Simulation summary

Calculations on Cs2SnGeF2Br4 in Pm with vdW-DF2 (remark: doubtful: the cell and its end members may not have kept one structure) yield an excess enthalpy over a mechanical mixture of P21/m CsSnFBr₂ and P21/m CsGeFBr₂ of 1.157 meV/atom.